DFT results

r²SCAN gives W substituting for Al at the Σ11 (113)[1-10] symmetric tilt grain boundary in L12 Al3Sc (one solute atom per 1.11 nm²) (remark: not checked against measurements) a change in Griffith work of interfacial separation per solute atom (Rice-Wang, negative if embrittling), solute kept at the site where cleavage finds it of 0.85 eV, a ΔW_sep per unit area, no solute redistribution after cleavage of 0.12 J/m² and a surface binding energy of the solute with respect to a substitutional site in bulk Al₃Sc, solute left in place on cleavage, negative for binding of 0.68 eV.

r²SCAN predicts that migration of the C interstitial in W (#223) (rate-limiting transition state for 3D diffusion, C adjacent to 5 W) has a closest C-W contact of 1.93 angstrom, a d(C–nearest ideal W site) of 1.51 angstrom and a jump length λ of the carbon atom of 1.91 angstrom.

HSEsol gives Sc on Hf's site next to interstitial H in monoclinic HfO2 (P21/c) (in its lowest form at each charge) (remark: not checked against measurements) a lowest eigenvalue of the elastic dipole tensor in charge state 0 (positive for lattice expansion) of -2.2 eV, an intermediate principal elastic dipole component, charge 0 (sign convention: positive = expansive) of -0.6 eV and a largest principal value of the elastic dipole tensor in charge state 0 (positive for lattice expansion) of 2.6 eV.

rev-vdW-DF2 gives TiCp2 adsorbed on Si/Ti-terminated Ti5Si3(0001) (remark: the program warned about an electronic state) a work function change upon adsorption at one adsorbate per 1.44 nm² of -0.57 eV and a highest harmonic wavenumber of the adsorbate of 3107 cm⁻¹.